We ran r²SCAN+rVV10 on BiF5 (#87) and found that its root-mean-square displacement of bismuth along the c axis at 298 K is 0.081 Å, its u_rms,⊥c(Bi, 298 K) is 0.120 Å, its root-mean-square displacement of fluorine along the c axis at 298 K is 0.147 Å and its u_rms,⊥c(F, 298 K) is 0.155 Å.
We ran r²SCAN + spin-orbit coupling on free carriers (electrons) in Cd2MgO3 (#164) and found that its maximum power factor divided by relaxation time at room temperature is 1.9 ×10¹⁰ W/(m K² s), its maximum power factor divided by relaxation time at 600 K is 5.2 ×10¹⁰ W/(m K² s) and its maximum power factor divided by relaxation time at 900 K is 9.3 ×10¹⁰ W/(m K² s).